DFT results

With PBEsol, we obtain for tetragonal platinum gallium arsenide Pt5GaAs (P4/mmm, No. 123) a reflectance at 589 nm of 64.53 %, a real part of the complex refractive index at 589 nm of 3.747, a k (589 nm) of 4.441 and a k (193 nm) of 1.981.